Ni2YB2 [Fddd], ε_[001] = -2%, uniaxial; r²SCAN; distance from yttrium to the furthest atom in its first coordination sphere: 3.540 angstrom; mean strain normal to the load axis: 0.823 %
Y2LaCaTe4 [P2/m], ε_[001] = -0.8%, uniaxial; r²SCAN; distance from yttrium to the furthest atom in its first coordination sphere: 3.128 angstrom; mean strain normal to the load axis: 0.286 %
TaY2N3O [Immm], pressure: 10 GPa; HSE; distance from yttrium to the furthest atom in its first coordination sphere: 2.152 angstrom; relative volume change: -4.343 %